Calculated properties

Q: What does r²SCAN ΔSCF on r²SCAN+rVV10 geometries give for a surface O atom (bonded to Si, and to Al of the adsorbate; 0.3 Å below the adsorbate-free surface's top heavy atom) beside the adsorbed product of the step O-H* + AlCl3 → O-AlCl2* + HCl on amorphous SiO2 with a surface OH density of 4.1 nm⁻² (coverage = 0.69/nm2) (remark: its lab check passed, but had no case like this; one small patch, and a learned potential made the glass; the surface is metastable, as it has a lower form; the product may have lower forms)?
A: The EB(O 1s) (adsorbate-free surface E_vac = 0, calibrated to one experimental line) is 537.12 eV, the O 1s chemical shift referenced to the substrate's own O 1s line is -1.08 eV, the initial-state O 1s chemical shift referenced to the substrate signal is -1.14 eV and the final-state relaxation term in BE(O 1s) − BE(substrate O 1s) is 0.06 eV.